compound  system  method  remark  result
amorphous Al2O3 with 7.2 OH per nm²  reaction [C5H7O2]* + Hf(NMe2)4 → NMe2* + [C5H7O2]Hf(NMe2)3* (Hf(NMe2)4 = tetrakis(dimethylamido)hafnium) at a full inhibitor layer of acetylacetone (enol) (bound by Hacac + OH* → C5H7O2* + H2O; 3.6 per nm²), 1.11 nm² cell, gas at 10 Pa  transition-state theory on ωB97M-V//r²SCAN+rVV10  not checked against measurements; from a constrained structure, not a true saddle; one patch of a glass that a learned potential made; the product can fall back, so it assumes a further step that takes 1 s; the slab has a lower form; the top may be a constrained point on the way into the layer; with estimated vibrations  log10 of the net turnover frequency in s⁻¹ at 150 °C, neglecting competing reactions -22.3
pristine Co(0001)  reaction [C2H5O]* + MoCl5 → Cl* + [C2H5O]MoCl4* at a full inhibitor layer of ethanol (bound by EtOH → C2H5O* + ½ H2; 5.4 per nm²), supercell area 1.47 nm², p$_{gas}$ = 10 Pa  transition-state theory on optB88-vdW//r²SCAN+rVV10  not checked against measurements; from a constrained structure, not a true saddle; its electronic state is in doubt; the adsorbed precursor is ionized, so this holds only at about one per cell; the rate leaves out the wait in a deeper state, so may be far too fast; the top may be a constrained point on the way into the layer; with estimated vibrations  log10 of the rate constant from the adsorbed state in s⁻¹ at 400 °C 8.0
pristine Cu(111)  reaction [C5H7O2]* + Ru(PhEt)(Et-chd) → [C5H7O2]Ru(PhEt)* + Et-chd (Ru(PhEt)(Et-chd) = (1-ethyl-1,4-cyclohexadiene)(ethylbenzene)ruthenium) at a full inhibitor layer of acetylacetone (enol) (bound by Hacac → C5H7O2* + ½ H2; 2.7 per nm²), less one molecule per cell,, surface cell area 1.48 nm²  optB88-vdW//r²SCAN+rVV10  not checked against measurements  energy of the separated products relative to the separated reactants -0.42 eV
amorphous HfO$_{2}$ surface bearing 6.7 OH groups per nm²  tetraisopropoxohafnium adsorbed on a full inhibitor layer of (dimethylamino)trimethylsilane (bound by SiMe3(NMe2) + H* → SiC3H9* + C2H7N; 2.5 per nm²), supercell area 1.19 nm², p$_{gas}$ = 10 Pa  transition-state theory on rev-vdW-DF2//r²SCAN+rVV10  not checked against measurements; crowded by its periodic images; one patch of a glass that a learned potential made; with estimated vibrations  log10(equilibrium coverage) of the molecularly adsorbed species at 250 °C, as a fraction of sites and with reactions neglected -8.5
bare cubic TaN(100), distorted  reaction SiMe3(NMe2) → SiMe3* + NMe2* (SiMe3(NMe2) = (dimethylamino)trimethylsilane), surface cell area 1.54 nm²  optB88-vdW//r²SCAN+rVV10  not checked against measurements; a structure isn't fully relaxed; its electronic state is in doubt; the ideal slab's distortion is peculiar to this cell  final-state energy with products adsorbed, relative to reactants at infinite separation -1.33 eV
amorphous WO$_{3}$ slab with a surface OH density of 4.1 per nm², modeling the native oxide on tungsten  reaction O-H* + Ru(EtCp)(dmpd) → O-Ru(dmpd)* + EtCpH (Ru(EtCp)(dmpd) = (2,4-dimethylpentadienyl)(ethylcyclopentadienyl)ruthenium), supercell area 1.46 nm², p$_{gas}$ = 10 Pa  transition-state theory on optB88-vdW//r²SCAN+rVV10  r2SCAN+rVV10 missed its lab check on sticking probabilities; one patch of a glass that a learned potential made  log10 of the rate constant from the adsorbed state in s⁻¹ at 250 °C 6.8
pristine W(110)  H2O adsorbed on a full inhibitor layer of butanethiol (bound by BuSH → C4H9S* + ½ H2; 6.1 per nm²), surface cell area 1.48 nm²  RPBE//r²SCAN+rVV10  r2SCAN+rVV10 missed its lab check on layers' densities and losses; includes a rearrangement of the surface  adsorption energy for molecular (undissociated) adsorption, negative if favourable 1.07 eV
TiN(111), with a full layer of O in the places of the next N, and H on one O in three, carrying the product of O-H* + Ru(dmbd)(CO)3 → O-Ru(CO)3(dmbd·H)*  reaction Ru(CO)3(dmbd·H)* + H2 → RuH(CO)3* + dmbd·H2, 0.93 nm² cell  rev-vdW-DF2//r²SCAN+rVV10  not checked against measurements; the reference surface relaxed to a lower form  energy of the separated products relative to the separated reactants 0.31 eV
methylated amorphous SiO2 (a model of SiOCH), with 2.8 Si-CH3 and 1.4 OH per nm², carrying the product of O-H* + Mo(cht)(CO)3 → O-Mo(CO)3(cht·H)*  reaction Mo(CO)3(cht·H)* + H2 → MoH(CO)3(cht·H)* + H* (with that H on an atom that held the fragment), surface cell area 1.45 nm²  r²SCAN+rVV10  one patch of a glass that a learned potential made; the precursor's own reaction is doubtful; the slab may have a lower form  d$_{TS}$(H–O) of the bond formed in the reaction 1.32 Å; d$_{TS}$(Mo–H) of the bond formed in the reaction 1.90 Å; H-H distance at the transition state, for a bond that the reaction breaks 0.98 Å; lower bound on the magnitude of the imaginary vibrational frequency at the transition state 927 cm-1
pristine Ru(0001)  reaction Ru(EtCp)2 → C14H17Ru* + H* (by C-H scission; Ru(EtCp)2 = bis(ethylcyclopentadienyl)ruthenium) at a full inhibitor layer of (dimethylamino)dimethyl(octyl)silane (bound by SiMe2(nOct)(NMe2) → SiC12H28N* + ½ H2; 1.9 per nm²), supercell area 1.57 nm², p$_{gas}$ = 10 Pa  transition-state theory on rev-vdW-DF2//r²SCAN+rVV10  not checked against measurements; assumes that the H is carried off; with estimated vibrations  log10 of the net turnover frequency in s⁻¹ at 150 °C, neglecting competing reactions -4.0; log10 of the net turnover frequency in s⁻¹ at 250 °C, neglecting competing reactions -3.6; log10 of the net turnover frequency in s⁻¹ at 350 °C, neglecting competing reactions -3.2
Mo(110)-(2×1)-O (0.5 ML, threefold hollow sites)  reaction Hf(NMe2)4 → HfC6H18N3* + C2H6N* (Hf(NMe2)4 = tetrakis(dimethylamido)hafnium) at a full inhibitor layer of butanethiol (bound by BuSH → C4H9S* + ½ H2; 5.0 per nm²), less one molecule per cell,, supercell area 1.82 nm², p$_{gas}$ = 10 Pa  transition-state theory on optB88-vdW//r²SCAN+rVV10  not checked against measurements; from a constrained structure, not a true saddle; the inhibitors move aside, over an unknown barrier; the reference layer relaxed to a lower form; with estimated vibrations  log10 of the rate constant from the adsorbed state in s⁻¹ at 250 °C -21.6
F/NH-terminated amorphous Si$_{3}$N$_{4}$ (4.3 F nm⁻², 4.3 NH nm⁻²)  reaction N-H* + Hf(NEtMe)4 → N-Hf(NEtMe)3* + HNEtMe (Hf(NEtMe)4 = tetrakis(ethylmethylamido)hafnium), surface cell area 1.16 nm²  r²SCAN+rVV10  crowded by its periodic images; one patch of a glass that a learned potential made; the slab has a lower form  QTAIM charge of the reacting H atom at the transition state 0.49 e; QTAIM charge of the reacting Hf atom at the transition state 2.43 e
H-terminated Ge(100)-(2×1), one H per surface dimer atom  reaction Mo(CO)6 → Mo(CO)5* + CO, surface cell area 1.28 nm²  ωB97M-V//r²SCAN+rVV10  r2SCAN+rVV10 missed its lab check on barriers  E$_{a}$ from the adsorbed state 1.30 eV; energy of the transition state with respect to the separated reactants 0.77 eV
amorphous MoO3 with 4.1 OH per nm² (a model of molybdenum's native oxide), carrying the product of O-H* + Ru(EtCp)(dmpd) → O-Ru(EtCp)* + Hdmpd  reaction Ru(EtCp)* + H2 → RuH(EtCp)* + H* (with that H on an atom that held the fragment), surface cell area 1.46 nm²  rev-vdW-DF2//r²SCAN+rVV10  not checked against measurements; from a constrained structure, not a true saddle; one patch of a glass that a learned potential made; the precursor's own reaction is doubtful  E$_{a}$ from the adsorbed state 0.60 eV; energy of the transition state with respect to the separated reactants 0.50 eV
ZnO(0001) (wurtzite, hydroxylated, bridging OH 5.6/nm²)  reaction HfCl4 → HfCl3* + Cl* at a full inhibitor layer of (dimethylamino)trimethylsilane (bound by SiMe3(NMe2) + H* → SiC3H9* + C2H7N; 2.8 per nm²), supercell area 1.44 nm², p$_{gas}$ = 10 Pa  transition-state theory on r²SCAN+rVV10  not checked against measurements; a product has no bond to the surface, and might desorb; a surface atom is drawn up, over an unknown barrier; the polar slab has an unscreened field; the product can fall back, so it assumes a further step that takes 1 s; with estimated vibrations  log10 of the net turnover frequency in s⁻¹ at 150 °C, neglecting competing reactions -9.9; log10 of the net turnover frequency in s⁻¹ at 250 °C, neglecting competing reactions -8.4; log10 of the net turnover frequency in s⁻¹ at 350 °C, neglecting competing reactions -8.8